Computed values

| Compound | Symmetry | Theory | Remark | Formation energy [eV per atom] |
|---|---|---|---|---|
| gold gallium fluoride (AuGaF5) | P4/n, tetragonal | HSE06+D3(BJ) | - | -1.73 |
| C3H5NSe2 | P-1, triclinic | r²SCAN+D3(BJ) | - | -0.02 |
| gallium aluminum antimonide (Ga2Al5Sb7) | R3m, rhombohedral | r²SCAN+rVV10 | doubtful: it includes the strain energy of another functional's geometry | -0.21 |
| ScZnGa intermetallic | P-62m, hexagonal | DFT (LDA) | doubtful: it includes the strain energy of another functional's geometry | -0.48 |
| strontium platinum oxide (SrPtO3) | P6322, hexagonal | MACE-MPA-0 (machine-learned potential) | - | -1.68 |
| Rh4AgCu intermetallic | Amm2, orthorhombic | DFT (r2SCAN) | - | 0.22 |
| Cu3SrGe4O12 | Im-3, cubic | hybrid DFT (HSE06) | doubtful: it includes the strain energy of another functional's geometry | -1.57 |
| MoHf3C3N | Amm2, orthorhombic | DFT (LDA) | doubtful: it includes the strain energy of another functional's geometry | -1.08 |
| Ta6V6PdPt3 intermetallic | R3, rhombohedral | MACE-MPA-0 (machine-learned potential) | - | -0.37 |
| Ti6TaAl5 intermetallic | Cmmm, orthorhombic | r²SCAN+rVV10+SOC | - | -0.36 |
| KSnTa2O6 | Fm-3m | DFT-PBEsol | - | -2.43 |
| AlTi4GeC2 | P-6m2, hexagonal | mBEEF | - | -0.83 |